We ran r²SCAN+rVV10 on K2PtF4 (C2/m) and found that its total magnetic moment per atom is 0.0 Bohr magnetons per atom.